Calculated properties

With r²SCAN, we obtain for InFeRh2 (Fm-3m, no. 225) a hydrostatic bulk modulus of 187 GPa.
Calculations on CuBrCl3 (P-1, no. 2) with r²SCAN+rVV10 yield a permittivity at 633 nm (ε1) of 2.3 and a permittivity at 633 nm (ε2) of 4.2.
Calculations on C8H14O8 (P-1) with r²SCAN+rVV10 yield an elastic constant (C45) of -0.3 GPa, an elastic constant (C46) of 2.0 GPa and an elastic constant (C56) of -1.2 GPa.
With r²SCAN shifted to the HSE06 gap, we obtain for Au2CaF8 (I422, no. 97) an onset of direct absorption at 1 per μm of 4.53 eV, a calculated onset above band gap of 0.34 eV, an onset of direct absorption at 10 per μm of 6.64 eV, a direct absorption at 589 nm of 0.00 per μm and an efficiency of an ideal solar cell 0.5 μm thick by direct absorption of 0.0 %.
Calculations on HfMgLa2 (P4/mmm, no. 123) with r²SCAN yield an interband ε2 (0.5 eV) of 80, an interband ε2 (0.75 eV) of 57, an interband ε2 (1 eV) of 47, an interband ε2 (1.25 eV) of 36, an interband ε2 (1.5 eV) of 33 and an interband ε2 (2 eV) of 21.
Calculations on Ni15NbSi4 (P4/mmm, no. 123) with r²SCAN yield an interband ε2 (3 eV) of 13 and an interband ε2 (5 eV) of 8.0.
Calculations on In2Zn2Ca2Sr (R-3m, no. 166) with r²SCAN yield a reflectance (450 nm) of 48 %, a reflectance (550 nm) of 60 %, a reflectance (633 nm) of 62 % and a reflectance (650 nm) of 61 %.
Calculations on CdLuRbSe3 (Cmcm, no. 63) with r²SCAN with spin–orbit coupling yield a valence spin splitting of 0.00 meV, a valence spin splitting coefficient α of 0.00 eV Å, a conduction spin splitting of 0.00 meV and a conduction spin splitting coefficient α of 0.00 eV Å.